Calculated properties

Crystal & Space group & Theory & Result \\
\hline
HgNi8O9 & R-3m & r2SCAN+U & mass density 7.61 g/cm³; energy above the convex hull of competing phases 15 meV/atom \\
TiV$_{5}$Ga$_{2}$ & P$\bar{4}$m2 & PBEsol & magnetic moment per atom 0.00 μ_B/atom \\